ZrSi2O6 [C2/c], zirconium-on-silicon antisite defect, in the growth environment that most promotes this defect; r²SCAN with HSE06 band edges; formation energy with the Fermi level at midgap: 2.03 eV